{"compound": "slab of Si(111) whose top-layer atoms are each capped with one H", "system": "etch step (*Si)SiI3 → *SiI + SiI2(g) (SiI2 leaving), 1.15 nm² slab model", "method": "transition-state theory on HSE06-D3(BJ)//r²SCAN+rVV10 with a ωB97M-V cluster correction", "remark": "r2SCAN+rVV10 missed its lab check on barriers", "log10 of the barrier-crossing rate constant in s⁻¹ at 25 °C": -13.1, "log10 of the barrier-crossing rate constant in s⁻¹ at 250 °C": -1.9, "log10 of the barrier-crossing rate constant in s⁻¹ at 600 °C": 4.1}